Compound	Symmetry	Method	Electronic density of states near the Fermi level (within about 0.2 eV) [states/eV per atom]
tetragonal Ti<sub>4</sub>RhCu<sub>3</sub>	P4mm	mBEEF	0.622